Simulation summary

Al$_2$B$_4$N$_5$Sb (space group R3) by DFT-LDA → hole conductivity effective mass (directional harmonic mean) 1.275 mₑ
Na$_4$HClBr$_2$ (space group P2/m) by DFT-LDA → hole conductivity effective mass (directional harmonic mean) 1.961 mₑ